Within r²SCAN, SrPt4P6 (strontium platinum phosphide) (C2/c, monoclinic) is found to have a bulk elastic modulus of 154 GPa.
NaLuPt6Ag2B2 (P6/mmm, hexagonal) was studied in r²SCAN, where its net spin moment equals 0.00 μB/atom.
Within HSE06, Mg5Ge2Te2 (Cmce) is found to have a calculated bandgap of 0.00 eV.
Rb4MgCl6 (rubidium magnesium chloride) (R-3c, rhombohedral) was studied in HSE06, where its calculated bandgap equals 6.24 eV.
SiC (Pbca) was studied in r²SCAN, where its ΔE vs. competing phases equals 91 meV atom⁻¹.
The (30-1) surface of Ga2Al2GeSb2Te (C2) was studied in r2SCAN+rVV10, where its valence band maximum below the vacuum level equals 5.01 eV.
Within RPBE, La4Ga2O (lanthanum gallium oxide) (I4/mmm, tetragonal) (remark: −1.46 eV on another face) is found to have a ΔE_N (RPBE) of -1.93 eV.
Ta2WO8 (Cmcm) was studied in r2SCAN+rVV10, where its density equals 7.36 g cm⁻³, its ΔE vs. competing phases equals 79 meV atom⁻¹ and its cohesive energy per atom equals 7.11 eV/atom.
Within r²SCAN, La4Ni14Br (lanthanum nickel bromide) (Cmmm, orthorhombic) is found to have a volume per atom of 17.1 A^3/atom.
Within RPBE, the (101) surface of MnCr2O6 (P42/mnm) (slab: large) is found to have a ΔE_O (RPBE) of 2.03 eV, a ΔE_ads(OH) at the RPBE level of 1.00 eV and an energy of adsorption of O minus that of OH using the Hammer–Hansen–Nørskov revised PBE (RPBE) functional of 1.03 eV.
Within r2SCAN+U+rVV10, LiCuO2 (lithium copper oxide) (I41/amd, tetragonal) is found to have a heat of formation of -1.23 eV/atom.
Within r²SCAN, CsZr9Se12 (cesium zirconium selenide) (P31m, trigonal) (spin polarisation off) is found to have a density of 5.31 g cm⁻³, a cohesive energy per atom of 5.18 eV/atom and a N(E_F) of 0.508 per eV per atom.
a P2Te3O14(0001) slab (R-3m, rhombohedral) was studied in r2SCAN+D4, where its surface formation energy equals 0.18 J/m2.
Within r²SCAN, LiBaAgSiO4 (I-4) is found to have a calculated bandgap of 2.69 eV.
Within r2SCAN+rVV10, a KTeO3F(0 0 1) slab (P21/c, monoclinic) is found to have a surface formation energy of 0.25 J/m2.
Within HSE06, the Cs-Mg-Bi compound CsMgBi (P4/nmm, tetragonal) is found to have a calculated lowest direct bandgap of 1.10 eV and a calculated SOC-corrected band gap of 0.40 eV.